r²SCAN predicts that Y2Rh3Sn5 (space group No. 36) has a phonon contribution to the resistivity at room temperature along the best-conducting axis of 18.69 μΩ·cm.

GGA-PBEsol gives Heusler Ni2TiIn a phonon contribution to the resistivity at room temperature along the best-conducting axis of 61.64 μΩ·cm, a resistivity anisotropy ρ_max/ρ_min of 1.00, a Ziman resistivity ρe-ph at T = 77 K of 12.62 μΩ·cm, a relative temperature coefficient of the electron-phonon resistivity, d(ln ρ)/dT, at room temperature of 0.347 % per K, a Drude scattering time τ at room temperature of 5.6 fs and a DFT-PBEsol intraband plasma frequency of 3.78 eV.

GGA-PBEsol predicts that rock-salt TiN (space group Fm-3m) has a phonon contribution to the resistivity at room temperature along the best-conducting axis of 13.69 μΩ·cm, a resistivity anisotropy ρ_max/ρ_min of 1.00, a Ziman resistivity ρe-ph at T = 77 K of 0.84 μΩ·cm, a relative temperature coefficient of the electron-phonon resistivity, d(ln ρ)/dT, at room temperature of 0.447 % per K, a Drude scattering time τ at room temperature of 5.7 fs and a DFT-PBEsol intraband plasma frequency of 7.92 eV. In the lab, TiN (Fm-3m) shows a plasma energy of 7 eV.

r²SCAN predicts that BaCuSi (space group No. 194) (spin-orbit: if heavy) has a phonon contribution to the resistivity at room temperature along the best-conducting axis of 20.81 μΩ·cm, a resistivity anisotropy ρ_max/ρ_min of 5.21, an electrical resistivity due to phonon scattering at 77 K in the Ziman approximation, using r2SCAN with any correction for spin-orbit interaction of 4.50 μΩ·cm, a (1/ρ)(dρ/dT) of the phonon-limited resistivity at room temperature in r2SCAN with any SOC correction of 0.364 % per K, a Drude relaxation time at room temperature (r2SCAN, with any spin-orbit correction) of 8.4 fs and an unscreened plasma frequency (r2SCAN, spin-orbit corrected where applicable) of 4.52 eV.